First-principles data

| Crystal | System | Functional | Remark | Valence band edge of GaSe-type AlS relative to the vacuum below the polar layer [eV] | Conduction band offset (GaSe-type AlS's edge minus the polar layer's) [eV] | Conduction band edge of GaSe-type AlS relative to the vacuum below the polar layer [eV] |
|---|---|---|---|---|---|---|
| monolayer GaSe-type AlS on a polar monolayer of CuInP2S6 | √3×√3 on 1×1 cells, rotated by 30°, the polar layer strained to fit, the polar layer's dipole away from GaSe-type AlS, which lies on its side without the Cu | r2SCAN+rVV10 | not checked against measurements | -5.886 | 0.569 | -3.546 |
| heterobilayer with GaSe-structured AlS on top of polar α-In2Se3 | 2×2 on √3×√3 cells, rotated by 30°, the polar layer strained to fit, the polar layer's dipole away from GaSe-type AlS, which lies on its sixfold side | rev-vdW-DF2 with spin-orbit coupling | not checked against measurements | -5.251 | 1.327 | -3.338 |